Calculated properties

InGa5Te3Se3 (space group Cm, monoclinic), -2% uniaxial strain parallel to [010] by r2SCAN+D3(BJ) → lowest zone-centre optic mode frequency (negative when imaginary) 42.66 1/cm
In3Ga5Sb8 (space group R3m) by PET-OMAD-S (machine-learned potential) → lowest zone-centre optic mode frequency (negative when imaginary) 19.51 1/cm, orientation-averaged phonon thermal conductivity at 300 K 8.328 W/m·K, in-plane (⊥ c) lattice thermal conductivity at 300 K 9.074 W/m·K, phonon thermal conductivity along the c-axis at 300 K 6.836 W/m·K, isotropic average of the lattice thermal conductivity tensor at 300 K in the absence of isotopic disorder 8.403 W/m·K
monoclinic BaBiO3 (space group C2/m), -1% biaxial strain in the (001) plane by PBEsol → lowest zone-centre optic mode frequency (negative when imaginary) 59.17 1/cm
Ca2ScTaO6 (space group P4/mmm, tetragonal) by r2SCAN → lowest zone-centre optic mode frequency (negative when imaginary) -224.8 1/cm
NaK2OCl (space group P4/mbm, tetragonal) by r2SCAN (remark: doubtful) → lowest zone-centre optic mode frequency (negative when imaginary) 13.41 1/cm, ε_∞ (isotropic average) 2.596, static refractive index n(0) averaged over directions 1.611
CaTiSb2 (space group R3m) by MACE-MPA-0 (machine-learned potential) → lowest zone-centre optic mode frequency (negative when imaginary) 92.08 1/cm
Hf2ZrCN2 (space group P3m1, trigonal) by SevenNet-l3i5 (machine-learned potential) → lowest zone-centre optic mode frequency (negative when imaginary) 88.43 1/cm
HfSn2S6 (space group R-3, rhombohedral) by PET-OMat-S+D3(BJ) (machine-learned potential) → lowest zone-centre optic mode frequency (negative when imaginary) 38.66 1/cm
In3GaP2Sb2 (space group C2, monoclinic), +3% equibiaxial strain in (100) by PBEsol → lowest zone-centre optic mode frequency (negative when imaginary) 50.93 1/cm
Zr2PbGeS6Se2 (space group Cm, monoclinic) by r2SCAN+D3(BJ) → lowest zone-centre optic mode frequency (negative when imaginary) 31.05 1/cm
Cs2GeP2 (space group Ibam, orthorhombic), -3.6% equibiaxial strain in (100) by HSEsol+SOC → lowest zone-centre optic mode frequency (negative when imaginary) 43.23 1/cm
SrCa5O6 (space group C2/m, monoclinic), under biaxial strain of -1.5% in the (001) plane, other dimensions fixed by PBEsol → lowest zone-centre optic mode frequency (negative when imaginary) 158.3 1/cm, ε_∞ (isotropic average) 3.882, static refractive index n(0) averaged over directions 1.970
LiRbK2OI2 (space group I4mm, tetragonal) by PBEsol → lowest zone-centre optic mode frequency (negative when imaginary) -35.21 1/cm, ε_∞ (isotropic average) 3.048, static refractive index n(0) averaged over directions 1.746
Pb8S3Se4Te (space group R3m, rhombohedral) by r2SCAN → lowest zone-centre optic mode frequency (negative when imaginary) 17.32 1/cm
SbNS2Cl6 (space group Immm, orthorhombic) by r2SCAN+D3(BJ) → lowest zone-centre optic mode frequency (negative when imaginary) 12.96 1/cm
SnGe8Si3 (space group Pmm2, orthorhombic) by r2SCAN → lowest zone-centre optic mode frequency (negative when imaginary) 52.24 1/cm
BAl6Sb6As (space group R3m, rhombohedral) by PET-OMAD-S (machine-learned potential) → lowest zone-centre optic mode frequency (negative when imaginary) 28.62 1/cm
FeCo4Al3 (space group P4/mmm), on the lattice of FeCo4Ga3 by PBEsol → lowest zone-centre optic mode frequency (negative when imaginary) 123.5 1/cm
Cd4Hg3S6Se (space group R3m, rhombohedral), P = 1 GPa by PET-OMat-S (machine-learned potential) → lowest zone-centre optic mode frequency (negative when imaginary) 16.83 1/cm
ZnCdO2 (space group P4/mmm), +2.4% uniaxial strain along [001] by PBEsol+U → lowest zone-centre optic mode frequency (negative when imaginary) -208.0 1/cm
Rb2PdO2 (space group Immm) by r2SCAN → lowest zone-centre optic mode frequency (negative when imaginary) 66.52 1/cm, orientation-averaged phonon thermal conductivity at 300 K 5.692 W/m·K, isotropic average of the lattice thermal conductivity tensor at 300 K in the absence of isotopic disorder 5.770 W/m·K
Y2AlInO6 (space group Cm), -2% biaxial strain in the (100) plane by PBEsol → lowest zone-centre optic mode frequency (negative when imaginary) 87.51 1/cm
stannite Cu2CdGeTe4, P = 2 GPa by PBEsol → lowest zone-centre optic mode frequency (negative when imaginary) 36.23 1/cm
Mg2PtSn (space group P6_3/mmc, hexagonal) by PBEsol → lowest zone-centre optic mode frequency (negative when imaginary) 44.17 1/cm